First-principles data

Within r2SCAN molecular dynamics, the recoil ejection of W from the surface of half-monolayer O on W(110), (2×1) structure with O in threefold-coordinated hollow sites (kick along the outward normal to W, 10 W-W and 2 W-O bonds to the surface, 1.14 Å below the highest atom, 1.13 nm² cell at 0 K, one trajectory at 14.23 eV recoil) is found to have an upward displacement of the W atom at 139.83 fs of 3.52 Å, an upward displacement of the W atom at 184.65 fs of 4.01 Å, an upward displacement of the W atom at 244.14 fs of 4.51 Å and an upward displacement of the W atom at 313.14 fs of 5.01 Å.